## Ni2O3 (space group C2/m)
r²SCAN results
highest magnetic moment on any atom: 1.52 μB
magnetization: 0.00 T
magnitude of the spin polarization at the Fermi level: 0.0 %
energy advantage of parallel spin alignment over the best alternative arrangement: -17 meV per magnetic atom

## Al4Co5Zn (space group C2/m)
r²SCAN results
heat of formation: -0.41 eV per atom

## MnVO4 (space group P21/c)
r²SCAN results
highest magnetic moment on any atom: 2.65 μB
magnetization: 0.81 T
magnitude of the spin polarization at the Fermi level: 100 %
energy advantage of parallel spin alignment over the best alternative arrangement: 15 meV per magnetic atom

## CsFeS2 (space group Immm)
r²SCAN results
heat of formation: -1.09 eV per atom

## AsCo2Mn2Rh (space group P-3m1)
r²SCAN results
heat of formation: -0.26 eV per atom

## Al2MnO5 (space group C2/c)
r²SCAN+U results
bulk modulus K: 229 GPa

## RbS2Sc (space group R-3m)
r²SCAN+rVV10 results
ρ_calc: 3.36 g/cc
decomposition energy (negative if stable): -59 meV atom⁻¹
cohesive energy (E_coh): 4.81 eV per atom

## AsBaHMg (space group P3m1)
r²SCAN results
heat of formation: -1.00 eV per atom

## Eu2F6Sr (space group Immm)
r²SCAN results
heat of formation: -4.14 eV per atom

## NaSrTiRuO6 (space group C2/m)
r²SCAN+rVV10 results
magnetization M: 0.00 μB/atom

## F8HgLa2 (space group Immm)
r²SCAN results
calculated bandgap energy: 4.14 eV

## CaCdPd2 (space group Cmcm)
r²SCAN results
bulk modulus K: 81 GPa

## C2Mg2Zr (space group P-3m1)
r²SCAN results
shear modulus: 109 GPa
Young's modulus: 254 GPa

## Mn(CN)2 (space group P-43m)
r²SCAN+rVV10 results
heat of formation: 0.15 eV per atom
experiment: Mn(CN)2 (Pn-3m): formation enthalpy 60.7 kJ/mol (single crystal, 298 K)

## F3Mn2O3Ta (space group P2_1)
r²SCAN+U results
calculated bandgap energy: 3.51 eV

## Cs3CdI5 (space group I4/mcm)
r²SCAN+rVV10 results
magnetization M: 0.00 μB/atom